Calculated properties

interstitial Ir atom in amorphous SiOC with 9% C and no H, charge state +1, averaged over cells | DFT (r2SCAN) (remark: the glass is a bond-switching model) | Bader charge of Ir (at the transition state of migration): 0.18 e | net spin moment (at the transition state of migration): 0.0 μB | distance from Ir to its nearest atom (at the transition state of migration): 2.00 Å | strain energy of the glass (at the transition state of migration): 4.11 eV
added Ir atom in a-La2Hf2O7, net charge +2, mean of per-cell minimum-energy sites | DFT (r2SCAN) (remark: a learned potential made the glass) | Bader charge of Ir: 0.87 e | net spin moment: 1 μB
PtAl2 in Fm-3m, no. 225, iridium dopant on a platinum site (IrPt) | DFT (r2SCAN) | Bader charge of Ir: -4.53 e | magnetic moment of Ir: 0 μB | relaxation volume: -1.1 Å³ | shortest Ir-Al distance: 2.52 Å
added Ir atom in a-TiO2, net charge +1, mean of per-cell minimum-energy sites | DFT (r2SCAN) (remark: a learned potential made the glass) | Bader charge of Ir: 0.73 e | net spin moment: 0.0 μB
VN in P-6m2, no. 187, iridium diffusing interstitially | DFT (r2SCAN) | Bader charge of Ir (at the transition state): -0.05 e | magnetic moment of Ir (at the transition state): 0 μB | relaxation volume (at the transition state): 25.1 Å³ | shortest Ir-N distance (at the transition state): 1.81 Å | shortest Ir-V distance (at the transition state): 2.12 Å
Ta4N3 in I4/mmm, no. 139, iridium interstitial (Ir_i), defect rock salt, vacancies ordered | DFT (r2SCAN) | Bader charge of Ir: -1.58 e | magnetic moment of Ir: 0 μB | relaxation volume: 18.2 Å³ | shortest Ir-Ta distance: 2.34 Å